DFT results

With DFT-r2SCAN, we obtain for a (100)-oriented surface of PrTiO3 (No. 62) (remark: on (100), N next to Pr and Ti, H to O and Pr) a r2SCAN activation energy for dissociation of adsorbed NH3 of 0.42 eV and a r2SCAN transition-state energy for NH3 dissociation of -0.56 eV.
With DFT-r2SCAN, we obtain for Al12Ge (R-3) a theoretical Eg of 0.00 eV.
Calculations on DyAl3C3 (Pnma) (anion: C) with r2SCAN+rVV10 yield a ΔE_hydrolysis (to CH4) of -3.23 eV per H₂O.
With r2SCAN+U, we obtain for delafossite CoPdO2 (No. 166) a V/N of 10.3 Å3/atom.